Calculated properties

| Compound | Symmetry | Case | Theory | Remark | E_form [eV] |
|---|---|---|---|---|---|
| RuAl | Pm-3m | neutral Ru vacancy, removed Ru referred to the pure element | RPBE on rescaled r2SCAN geometries | not checked against measurements | 1.62 |